First-principles data

Calculations on a magnesium–titanium defect pair (Mg_Hf–Ti_Hf) in HfZrO4 (HZO) (space group No. 7) (polar orthorhombic phase, Hf and Zr in alternate (001) planes, charge -1, spin 1/2, about C1 symmetry, nucleus: Zr with 7 O at 2.03 to 2.29 Å, 2.29 Å from the atom with the most spin) with HSE06 (remark: this charge is never the stable one; the isotropic part is numerically unsure by about 3 MHz; the isotropic part lacks core polarization) yield a ⁹¹Zr hyperfine interaction tensor eigenvalue closest to zero of 9.07 MHz, a ⁹¹Zr principal hyperfine coupling constant of intermediate magnitude of 9.68 MHz and a largest-magnitude principal value of the ⁹¹Zr hyperfine tensor of 9.78 MHz.